compound & symmetry & system & theory & remark & result \\
\hline
diamond cubic silicon & Fd-3m & interstitial Ti, most stable configuration of each charge state & HSE06 & - & minimum principal component of the elastic dipole tensor for q = 0 (positive = expansive) 3.2 eV; P2 (q = 0), elastic dipole tensor eigenvalue with P1 ≤ P2 ≤ P3 (positive for expansion) 3.5 eV; largest principal value of the elastic dipole tensor in charge state 0 (positive for lattice expansion) 3.5 eV \\
hydrogen interstitial in a-Ga2O3 & - & independent structural model 3 with 180 atoms & r²SCAN + transition-state theory & a learned potential made the glass; the activation energy is too high, to judge by measurements & diffusion activation energy of the defect (charge state +1, 100–400 °C) 1.21 eV; log10 of the Arrhenius prefactor of the diffusivity in cm²/s for charge +1 between 100 and 400 °C -1.3 \\
Si–Ni pair (neutral atoms, isolated) & - & head-on approach along the lowest potential curve found, at the stated c.m. energy & scalar-relativistic r²SCAN & not checked against measurements & classical turning point at 1000 eV 0.457 angstrom; classical turning point at 3000 eV 0.3039 angstrom \\
Ti & P63/mmc & Mo migration by the vacancy mechanism, on Ti's site, paired with a vacancy of Ti & r²SCAN & - & magnetic moment of Mo in the lowest-energy state 0.0 Bohr magnetons; ΔV_rel (ground state) -9.4 Å^3; shortest Mo-Ti distance in the lowest-energy state 2.72 angstrom \\